Ba2Ga2TaNbO10 (P-1), -1.2% biaxial strain in the (001) plane by DD-r2SCANH+SOC → calculated electronic band gap 5.68 eV
MgGa2Te2Se2 (C2) by PBEsol → density 4.852 g cm⁻³, average nearest-neighbour interatomic distance 2.511 angstrom, unit-cell parameter a 8.280 angstrom, cell parameter along the b axis 11.11 angstrom, unit cell dimension c 5.871 angstrom, conventional unit-cell parameter β 133.0 °
A15 Nb3Pt (Pm-3n) by HSE06 → ΔHf -0.51 eV per atom
MoTaNbC3 (P-3m1) by LDA → average DOS within approximately ±0.4 eV of the Fermi level 0.407 states/eV per atom